First-principles data

- Ba₂₄Sb₇B₈O₂₄F (Cm, No. 8): HSEsol net moment 0.00 μB/atom
- Rh-In-Sn compound Rh₂InSn₃ (Fmm2, No. 42): DFT-r2SCAN density 9.52 g/cm³, energy above competing phases 66 meV/atom, cohesive energy 4.22 eV/atom, states at Fermi level 0.44 per eV per atom
- Ta-Re compound TaRe (Pm3̄m, No. 221), (110) slab: DFT-r2SCAN work function 4.81 eV
- FeB-type ThSi: r2SCAN+rVV10 energy of formation -0.73 eV/atom; vs experimental value: formation enthalpy -126 kJ/mol (298 K)
- La2Tl5Sn3 (Cmmm): DFT-r2SCAN net moment 0.00 μB/atom
- Ba₃ZnO₄ (barium zinc oxide) (P4/mmm, No. 123): DFT-r2SCAN density 5.93 g/cm³, energy above competing phases 58 meV/atom, cohesive energy 4.84 eV/atom
- LaVO4 (Cmce), Si on V's site: derived from HSE06, and from the study of a defect (r2SCAN, against HSE06's band edges, with one trapped carrier's self-interaction removed) distance of the dopant's acceptor level from the nearer band edge 1.66 eV
- Ti6C5Sb (P63/mmc): DFT-r2SCAN net moment 0.00 μB/atom
- Li-Ta-Nb compound LiTaNb₂ (Cmme, No. 67): DFT-r2SCAN net moment 0.00 μB/atom
- KNd₂Co₂Si₂ (potassium neodymium cobalt silicide) (P4/nmm, No. 129): r2SCAN+rVV10 volume 25.4 Å³/atom
- YPrSiO₄Te (Pbcm, No. 57): DFT-HSE06 (remark: 4f levels left out) calculated band gap 2.93 eV
- LuTiSi (I4/mmm): DFT-PBEsol shear modulus 51 GPa, Young's modulus 131 GPa
- WMo2C2O2 (R-3m), (0001) surface: DFT-r2SCAN surface energy 10.21 J/m2
- Ca₇Sc₂O₁₀ (calcium scandium oxide) (Cmcm, No. 63): DFT-r2SCAN density 3.55 g/cm³, energy above competing phases 48 meV/atom, cohesive energy 6.03 eV/atom
- Mn₂Al₂Ge (manganese aluminum germanide) (P4/nmm, No. 129), (001) slab: DFT-r2SCAN surface energy 1.24 J/m2
- Sn₆HgPbCa₂₀As₆Se₁₈ (P3̄1m, No. 162): r2SCAN+rVV10 bulk modulus 40 GPa
- Cs₃VSe₄ (cesium vanadium selenide) (Pnma, No. 62), (010) slab, slab: large: the study of adsorption in HSE06 (starting from r2SCAN+rVV10's structures) adsorption energy of H by HSE06 0.15 eV
- Co-Ni-Sn compound CoNiSn (P6₃/mmc, No. 194): DFT-r2SCAN net moment 0.00 μB/atom
- Cu₂ThSe₃ (copper thorium selenide) (Cmcm, No. 63): DFT-r2SCAN energy of formation -1.05 eV/atom
- TaIrB (tantalum iridium boride) (Pnma, No. 62): DFT-r2SCAN volume 12.5 Å³/atom
- Au₃VTe₄ (gold vanadium telluride) (P4̄3m, No. 215): r2SCAN+rVV10 volume 29.4 Å³/atom
- Ba-Tb-Rh-Ir compound Ba₄Tb₈Rh₁₄Ir₉ (P2/m, No. 10): DFT-r2SCAN bulk modulus 125 GPa
- Zr5CTe3 (Pnma): DFT-PBEsol net moment 0.00 μB/atom
- Zr₂O₉As₂ (Cmce, No. 64), neutral vacant oxygen site (Va(O)), O-rich limit: DFT-r2SCAN defect formation energy 2.28 eV
- ZnGeSe₃ (P222₁, No. 17): DFT-r2SCAN net moment 0.00 μB/atom
- PdCO₃ (Pnma, No. 62): r2SCAN+rVV10 calculated band gap 0.26 eV
- YAl₄N₅ (yttrium aluminum nitride) (R3m, No. 160), neutral vacant nitrogen site (Va(N)): DFT-r2SCAN change of the net moment by a vacancy 1 μB
- ZrSn₃O₈ (zirconium tin oxide) (Cmmm, No. 65), (010) slab: DFT-r2SCAN surface energy 1.19 J/m2
- YTlTeSe (R3̄m, No. 166): r2SCAN+rVV10 volume 31.3 Å³/atom
- Mn-Rh-Zn compound MnRh₂Zn (Fm3̄m, No. 225): DFT-r2SCAN density 10.01 g/cm³, energy above competing phases -25 meV/atom, cohesive energy 4.36 eV/atom, states at Fermi level 0.60 per eV per atom
- Li-Rh-In-Ga compound LiRh₄InGa₄ (P4/m, No. 83): r2SCAN+rVV10 density 9.30 g/cm³, energy above competing phases 25 meV/atom, cohesive energy 4.61 eV/atom, states at Fermi level 0.31 per eV per atom
- ordered Li₂CuAs₀.₅P₀.₅ (Pmn2₁, No. 31): DFT-r2SCAN density 3.15 g/cm³, energy above competing phases 94 meV/atom, cohesive energy 3.07 eV/atom